First-principles data

Compound  Symmetry  Method  Density of states within about 0.4 eV of the Fermi energy [states/eV per atom]
WCo2Ga  P4/mmm, #123  SOGGA11  0.636